Compound	Symmetry	Case	Functional	Remark	Result
Ba4GaO	Pmn21	neutral barium vacancy (VBa) (13-fold site), cell size N_atoms = 24	r2SCAN	doubtful: a label or description may not fit the structure that was computed	mean outward displacement of first-shell atoms from the defect site 0.176 angstrom
Fe3Pt4Ni2	C2/m	(100) surface, 7.8 Å film	HSE06	doubtful: the cells may be in different spin or electronic states, so their differences needn't come from the stated change	electronic DOS in a window of about ±0.2 eV centered on the Fermi energy 0.276 states/eV per atom; spin polarisation in the vicinity of the Fermi level -7.07 %
ZrBi(001)	P4/nmm	18.8 Å slab	LDA	-	electronic DOS in a window of about ±0.2 eV centered on the Fermi energy 0.602 states/eV per atom
Au7In2Ga2	C2/m	-	r2SCAN	doubtful: it relaxed to a cell whose proportions differ from the given one's by over 8%	atomic volume 20.0 Å³/atom